a-InGaZnO4 obtained at a quenching rate of 270 K ps⁻¹, Ga atom (bonded to 4 O; 3.31 Å from the defect) at an O vacancy (charge 0; the missing O was bonded to 2 In and 2 Zn; nearest metals In at 1.4 Å, Zn at 2.0 Å, Zn at 2.0 Å, Zn at 3.3 Å and Ga at 3.3 Å); r2SCAN (remark: not checked against measurements; a learned potential made the glass; the structure isn't a minimum in HSE06; includes a lasting rearrangement of the glass; with the core hole its sign may differ); initial-state contribution to the Ga 1s binding energy shift from the average over Ga atoms in the defect-free film -0.28 eV; initial-state Ga 1s core-level binding energy shift relative to the same atom in the defect-free structure -0.23 eV
amorphous Ga2O3, Ga atom (bonded to 4 O; 3.39 Å from the defect) at an O vacancy holding two H (charge 0; as two H on metals; the missing O was bonded to 3 Ga; nearest metals Ga at 1.6 Å, Ga at 1.8 Å, Ga at 2.7 Å, Ga at 2.8 Å and Ga at 3.4 Å); r2SCAN (remark: not checked against measurements; a learned potential made the glass; with the core hole its sign may differ); initial-state contribution to the Ga 1s binding energy shift from the average over Ga atoms in the defect-free film 0.37 eV; initial-state Ga 1s core-level binding energy shift relative to the same atom in the defect-free structure 0.01 eV